Simulation summary

| crystal | symmetry | case | functional | remark | result |
|---|---|---|---|---|---|
| InGaZnO4 (indium gallium zinc oxide) | P2/m | Mg_{Zn}-N_{O} pair, cation-ordered model, O sublattice site surrounded by 2 Ga + 2 Zn at 1.99 Å on average, spin moment 1 μB at charge +2 and 0 μB at charge +1, higher-energy local minimum at charge +1 | DFT-HSE06 | one charge is never the lowest (negative U); the pair isn't bound at some charges; such energies were too low in their lab check | E_em^vert (e⁻ capture, initial q = +2) 0.24 eV; vertical photoionization energy for electron emission from charge state +1 2.83 eV; vertical PL energy, valence band hole captured by the defect at q = +1 0.19 eV; vertical optical ionization energy, hole to the valence band, initial charge state +2 2.78 eV |
| CH3OH* → CH3O* + H* step on the (0001) facet of Ru precovered with 1.3 COD per nm² | - | 1.59 nm² cell, cod: 1,5-cyclooctadiene | harmonic transition-state theory on rev-vdW-DF2 | this method missed its lab check on clean surfaces' barriers | log10 of the forward rate constant in s⁻¹ at 200 °C 8.8; log10 of the forward rate constant in s⁻¹ at 300 °C 9.4; log10 of the forward rate constant in s⁻¹ at 400 °C 9.9; base-10 logarithm of the per-site reverse rate constant in s⁻¹ at 300 °C and unit coverages 3.2 |
| amorphous indium gallium zinc oxide with an atomic ratio of In:Ga:Zn = 3:2:1 | - | O atom (bonded to 2 In and 2 Ga; 3.90 Å from the defect) at interstitial H (charge +1; as a hydroxyl; nearest metals Zn at 2.3 Å, Ga at 2.4 Å, In at 2.6 Å, Ga at 3.0 Å and In at 3.0 Å) | DFT-r2SCAN | such values missed their lab check; a learned potential made the glass | ¹⁷O quadrupolar coupling constant C_Q -1.99 MHz; η_Q 0.86 |
| gallium vacancy near the interface of SiO2 with the (1-100) surface of GaN | - | 6.2 Å into the GaN from interface 2, at a site bonded to 4 N, Fermi level at the VBM of GaN, against α-Ga | HISS | one site in one model; the defect moves or rebonds away from this site; a hybrid's energy for a metal is a doubtful reference; not checked against measurements | ΔE_f, charge state +3 5.04 eV; ΔE_f, charge state +2 6.09 eV |
| GeO2/Ge(001) interface with a nearby oxygen vacancy | - | 1.9 Å into the amorphous GeO2 from interface 1, total charge 0, reaction: Ge-Ge + HF → Ge-F + H-Ge | HISS | one path at one site in one model; not checked against measurements | initial-state energy, E_IS, with the lone neutral site and HF in the gas phase as the energy zero -0.17 eV; ΔE_TS vs. neutral site + HF(g) 1.87 eV |
| (0001) surface of LaF3 | - | ligand transfer F* + AlCl3 → Cl* + AlFCl2, which hands Cl to a top La atom (originally bonded to 9 F), lateral cell area of 1.33 nm² | transition-state theory on r²SCAN+rVV10 | this method missed its lab check on barriers; a higher saddle may lie on the way; a lower path may exist; the products lie above the transition state | lg(k/s⁻¹) at 150 °C, reactant already adsorbed 1.7; lg(k/s⁻¹) at 250 °C, reactant already adsorbed 3.7; lg(k/s⁻¹) at 350 °C, reactant already adsorbed 5.0 |
| ZrAl3 (zirconium trialuminide) | I4/mmm | D0₂₃, shear on the (001) plane in the [010] direction, remaining stress components relaxed to zero | DFT-PBEsol | not checked against measurements | shear strain (engineering) at peak stress 24.5 % |
| gas-phase ligand exchange Pt(MeCp)(CH3)3 + SiH(CH3)3 → PtH(MeCp)(CH3)2 + Si(CH3)4 | - | - | transition-state theory with Eckart tunneling on ωB97M-V//ωB97X-D3(BJ) | not checked against measurements; part of the path wasn't followed, so the barrier may be higher; a far lower saddle may exist; another path may be far faster | log10 k at 100 °C (high-pressure limit, k in cm³ molecule⁻¹ s⁻¹) -41.9; log10 k at 200 °C (high-pressure limit, k in cm³ molecule⁻¹ s⁻¹) -36.5; log10 k at 300 °C (high-pressure limit, k in cm³ molecule⁻¹ s⁻¹) -32.9; log10 k at 400 °C (high-pressure limit, k in cm³ molecule⁻¹ s⁻¹) -30.4 |
| amorphous indium-zinc oxide (1:2 In:Zn) | - | Zn atom (neighbours O at 1.88, 1.98 and 2.01 Å; H at 1.68 Å; nearest metal Zn at 2.88 Å; 1.68 Å from the defect) at an O vacancy with two H 4.1 and 4.2 Å away (charge 0; as two H on metals; the missing O was bonded to 4 In; the metals nearest to the vacant site are In at 2.3 Å, In at 2.6 Å, In at 2.6 Å, In at 2.8 Å and Zn at 3.0 Å) | DFT-r2SCAN | not checked against measurements; a learned potential made the glass; with the core hole its sign may differ | initial-state Zn 1s core-level binding energy shift relative to the Zn average in the defect-free film 0.33 eV; Zn 1s BE shift (initial state only, same atom, defective minus pristine) 0.03 eV |
| wet-etch step in which HF and H3O⁺ in water jointly break the Si-O bond of the SiGe cluster model SiH2(GeH3)-OH | - | 3 extra explicit H2O, [preassociated etchant] = 1 M, associative mechanism | ωB97M-V/C-PCM//B3LYP-D4 | this method missed its lab check | free energy of the pre-reaction complex with respect to the isolated reactants at 25 °C 33.0 kJ mol⁻¹; first transition-state Gibbs energy referenced to infinitely separated reactants (silicon–fluorine bond formation and 3 hydrogen transfers, 25 °C) 53.1 kJ mol⁻¹; relative Gibbs energy of the intermediate adduct (25 °C, separated reactants taken as zero) 10.0 kJ mol⁻¹; product-complex free energy at 25 °C, referenced to the free reactants -0.9 kJ mol⁻¹ |
| reaction of the Ga2O3 model cluster Ga(OH)2(H2O)-OGa(OH)2(H2O) with HF2⁻ and NH4⁺ in water that breaks the Ga–O bond | - | via initial addition of the incoming ligand to the metal, 1 M etchant as a preformed complex, 3 added explicit waters | LC-ωPBE-D3(BJ)/SMD//B3LYP-D4 | this method missed its lab check; includes the metal's uptake of water; the metal may hold too few waters; forms with a further bridge, which can be much lower, were left out | ΔG‡(TS1) vs. separated reactants (Ga–F formation, 25 °C) 7.8 kJ mol⁻¹; relative free energy ΔG of IM1 at 25 °C (bond still intact, new ligand other than water at the metal centre, separated reactants taken as zero) -24.4 kJ mol⁻¹; free energy of the Ga–F bond-forming/H-transfer transition state TS2 at 25 °C relative to the reactants at infinite separation -9.8 kJ mol⁻¹ |
| amorphous In-Ga oxide (In:Ga = 2:1) | - | In atom (bonded to 6 O at 2.07 to 2.43 Å), defect-free, quenched sample 4 | HSE06 on r²SCAN geometries | such values missed their lab check, which had only other elements; a learned potential made the glass | QCC C_Q for In-115 229 MHz |
| clean Cu2O(111) surface | - | Cl atom (bonded to Si, and to Cu of the surface) of intact adsorbed SiMe3Cl, adsorption density 0.81 nm⁻² | HSE06 ΔSCF on r²SCAN+rVV10 geometries | not checked against measurements; another termination may be more stable; the surface is metastable, as it has a lower form; includes a rearrangement of the slab; at best metastable, as a reacted form is lower | Cl 2p3/2 core-electron binding energy (CEBE) shift referenced to Cl attached to Si in an isolated Si(CH3)3Cl molecule 0.33 eV |
| exchange reaction NiCl2(g) + In(CH3)3(g) → Ni(CH3)Cl(g) + In(CH3)2Cl(g) | - | - | CCSD(T)//ωB97X-D3(BJ) | not checked against measurements | enthalpy of reaction at 298 K -2.0 kJ mol⁻¹ |
| ferroelectric Pca2_1 Hf0.5Zr0.5O2(001) film sandwiched between Ni(110) electrodes under short-circuit conditions | - | 8 cation layers, ordered cation arrangement, fcc nickel pseudomorphic to the film, single ferroelectric domain, abrupt junctions, P relative to centrosymmetric cubic fluorite | PBEsol on r²SCAN+rVV10 geometries | the same calculation in HSE06 missed its lab check | electron Schottky barrier height with polarization pointing toward the interface 2.41 eV; E_F − E_V at the interface that the polarisation points towards 1.64 eV |
| IrCl(CO)3 adsorbed on the Ir(111) surface precovered with 5.8 × 10^14 CO/cm² | - | simulation cell of 1.03 nm² in the surface plane | r²SCAN+rVV10//rev-vdW-DF2 | the same calculation in rev-vdW-DF2 missed its lab check on clean surfaces; the layer rearranges into a higher form than its reference, and a lower one may exist | adsorption energy (negative values indicate binding) -3.09 eV |
| reaction Rh(CH2CHCHCH2)(Cp)* → Rh(CH2CHCHCH)(Cp)* + H* on Rh(111) | - | - | harmonic transition-state theory on rev-vdW-DF2 | this method missed its lab check on barriers; an adsorbate's ring lies on the surface, and has nearly left its metal; DFT didn't follow the whole path | log10 of the forward rate constant in s⁻¹ at 200 °C 7.7; log10 of the forward rate constant in s⁻¹ at 300 °C 8.6; log10 of the forward rate constant in s⁻¹ at 400 °C 9.2 |
| interstitial hydrogen in amorphous indium tin oxide (In:Sn = 5:1) | - | charge state q = -1, hydroxyl with r(O–In) = 2.09, 2.14, 2.61 Å and r(H···O) = 1.45 Å to the next O | DFT-r2SCAN | a learned potential made the glass; this method's wavenumbers just missed their lab check | harmonic O-H stretching frequency 2521 cm^-1; O-H bond length 1.025 Å; net Bader charge of H 0.63 e |
| beta-gallia | C2/m | Ta_{Ga} center, charge +1, spin 1/2, on the Ga site with 6 O at a mean 2.00 Å, about Cs symmetry, nucleus: O with 3 Ga at 1.89 to 2.08 Å and 1 Ta at 2.14 Å, 2.14 Å from the atom with the most spin, mean of 2 alike | DFT-HSE06 | sensitive to the k-mesh | smallest-magnitude principal value of the ¹⁷O hyperfine tensor -0.82 MHz; ¹⁷O HFC principal value A_ii (second largest in magnitude) -1.25 MHz; largest-magnitude principal value of the ¹⁷O hyperfine tensor -8.18 MHz; core contribution to the ¹⁷O Fermi contact term 0.41 MHz |
| gaseous Re(SiH3)Cl4 | - | - | r²SCAN-D4//ωB97X-D3(BJ) | the singlet is spin-contaminated, so the true gap may be twice this; strong spin-orbit coupling is left out | singlet–triplet gap (E_S − E_T) 33.6 kJ mol⁻¹ |
| monoclinic ZrO2 | P21/c | Rh on Zr's site, charge -3 | DFT-r2SCAN | such values missed their lab check | O 1s BE(defective) − BE(pristine), initial state only, single atom, higher-valued of 2 kinds of site at 3.2 Å from the defect centre -0.44 eV; initial-state O 1s core-level binding energy shift relative to the pristine crystal for an atom 3.6 Å from the defect center -0.45 eV |
| the reaction RhCl(CO)2* → RhCl(CO)* + CO* on Si-terminated MnP-type RhSi(011) (axes b < a < c) precovered with 7.6 CH3 per nm² | - | 1.58 nm² cell | harmonic transition-state theory on RPBE//rev-vdW-DF2 | the layer rearranges into a higher form than its reference, and a lower one may exist; the search may have missed a lower arrangement of the layer; the barrier may be far too high, as the top wasn't joined to the reactant; no saddle, as the path falls straight to the products; may be too fast, as any rise to the separated fragments isn't counted | decadic logarithm of the reactive sticking coefficient at 300 °C in the absence of blocking by the layer -15.0 |
| dissociation of adsorbed CHCHC into adsorbed CHC and CH on the Ru/Si-terminated (110) surface of CsCl-structured RuSi bearing 14.4 Si atoms per nm² | - | simulation cell of 0.97 nm² in the surface plane | RPBE//rev-vdW-DF2 | the surface itself rearranges; an adsorbed state may be short-lived; the barrier may be far too high, as the path may not begin at the reactant's lowest pose; the products may have a lower form, or attract | reverse activation barrier from the separately adsorbed products 1.93 eV |
| HCl/hexagonal La2O3(0001) at 5.8 HCl nm⁻², from the clean surface | - | removal of one surface atom as LaCl3(g), lateral cell area of 1.20 nm² | RPBE//r²SCAN+rVV10 | not checked against measurements; a rebuilt layer, which a real surface needn't reach; an upper bound | E_rem, lowest value among the sites found, any ligands sourced from the surface 3.10 eV |